According to DFT-PBEsol, a neutral Ge-on-Pd antisite (site 1 of 5) in Pd12Ag3Ge (space group P4/mmm) (32-atom cell, from the pure elements) has an E<sub>f</sub> of -1.40 eV. According to DFT-r2SCAN, triclinic Sr<sub>3</sub>Pd<sub>3</sub>Si (space group P-1) has a cell parameter a of 4.368 Å, a unit-cell parameter b of 6.155 Å and a c lattice constant of 14.54 Å.